Cs2Ca2H2Cl3F (space group #69)
functional: SevenNet-0+D3(BJ) (machine-learned potential)
volume: 25 Å³/atom

LuNi4Ga2Al (space group #166), -0.5% biaxial strain in the (10-10) plane
functional: SG4
density of states within about 0.2 eV of the Fermi level: 0.487 states/eV per atom

CaGeS2 (space group Fd-3m)
functional: DFT (r2SCAN)
calculated band gap: 2.4 eV

Mn14CrCo (space group #123)
functional: DFT (PBEsol)
volume: 10 Å³/atom

WPt4Ni3 (space group #139)
functional: DFT (PBEsol)
remark: without LO-TO splitting
highest zone-center phonon: 236 cm-1

Cd5Be3S7Te (space group #8), -3% uniaxial strain along [010]
functional: r2SCAN0
calculated smallest direct gap: 3.108 eV

WVS4 (space group #160)
functional: PBEsol+DMFT
largest lasting moment of a d shell in the paramagnet: 0.472 μB
largest instantaneous moment of a d shell: 1.813 μB
mass enhancement of the quasiparticles: 1.453

RbCdCl2Br (space group P4/mmm)
functional: GW (G0W0@HSE06)
calculated band gap: 3.8 eV

MgCd4O5 (space group #87), +2% uniaxial strain along [100]
functional: DFT (r2SCAN)
volume: 13 Å³/atom

Mg2Zn3Se3Te2 (space group #160), at 1 GPa
functional: r2SCAN+D3(BJ)
calculated band gap: 1.0 eV

Ag2MnWO6 (space group R3)
functional: DFT (r2SCAN)
magnetic moment: 0.3 μB/atom

InGa4N2As3 (space group #160)
functional: PET-OMat-S (machine-learned potential)
elastic constant C44: 27.19 GPa
Poisson's ratio (Hill average): 0.336
Vickers hardness (empirical estimate): 3.903 GPa
longitudinal speed of sound in a polycrystal: 4.378 km/s
transverse speed of sound in a polycrystal: 2.176 km/s
elastic Debye temperature: 269.4 K

Mg2ScNi9 (space group #166)
functional: DFT (r2SCAN)
lattice constant a: 4.734 Å
lattice constant c: 23.37 Å
density: 6.828 g/cm³
mean distance to the nearest neighbour: 2.455 Å
shortest distance from Sc to its first shell of neighbours: 2.733 Å
longest distance from Sc to its first shell of neighbours: 3.338 Å

Sn2GeSe6, atomically thin sheet, +1% biaxial strain in its plane
functional: PBEsol+D3(BJ)
calculated band gap: 0.4 eV

Mo11Cr (space group #65)
functional: PET-OMat-S (machine-learned potential)
lowest optical phonon at the zone centre (negative if imaginary): 133.8 cm⁻¹

Pb2Zn2S3Te (space group #38), on the lattice of Pb2Cd2S3Te
functional: HSE12
calculated smallest direct gap: 2.212 eV

Nb2W3Sn (space group #65)
functional: PET-OMat-S (machine-learned potential)
lowest optical phonon at the zone centre (negative if imaginary): 63.73 cm⁻¹

Sn4H8N2S2 (space group #15)
functional: r2SCAN+rVV10
electron effective mass: 0.67 m_e

PbGe3Si14C2 (space group Pm)
functional: PET-MAD-S 1.6 (machine-learned potential)
volume: 19 Å³/atom

CaEuFe4Si4 (space group Cmmm), -3% biaxial strain in the (010) plane
functional: DFT (r2SCAN)
remark: doubtful
volume: 15 Å³/atom

Ca2Sn4Se3S3 (space group P2/m)
functional: DFT (PBEsol)
elastic Debye temperature: 288.2 K

Hf2ZrTiO8 (space group P-42m), +0.5% biaxial strain in the (001) plane
functional: DFT (PBEsol)
remark: doubtful
electron effective mass: 2.60 m_e

Ga2AlB2P5 (space group #160), -2% uniaxial strain along [0001]
functional: hybrid DFT (HSE06)
calculated band gap: 1.5 eV

VW7 (space group P4/mmm)
functional: OFR2
density of states within about 0.2 eV of the Fermi level: 0.378 states/eV per atom

SnC (space group #160)
functional: DFT (PBEsol)
lowest optical phonon at the zone centre (negative if imaginary): 13.60 cm⁻¹

C10H7Sb3 (space group P-1), at 1.5 GPa
functional: rVV10
volume: 13 Å³/atom

Nb2N (space group #141), on the lattice of Mo2N
functional: DFT (PBEsol)
density of states within about 0.2 eV of the Fermi level: 0.466 states/eV per atom

Ge4Se3Te (space group #6), +1.6% uniaxial strain along [010]
functional: r2SCAN+rVV10
electron effective mass: 0.27 m_e

MnNi5In4 (space group #123)
functional: PET-OMat-S (machine-learned potential)
remark: without LO-TO splitting
highest zone-center phonon: 228 cm-1

LaScAl2O6 (space group #44), -1.6% biaxial strain in the (001) plane
functional: vdW-DF
electron effective mass: 1.77 m_e

Hf2Ni3CuGa2 (space group #156), -0.75% uniaxial strain along [0001]
functional: DFT (PBEsol)
density of states within about 0.2 eV of the Fermi level: 0.461 states/eV per atom
energy relative to the unstrained cell: 0.636 meV/atom
uniaxial stress, positive in tension: -1.836 GPa

Na2BaIrO4 (space group #119)
functional: DFT (PBEsol)
volume: 15 Å³/atom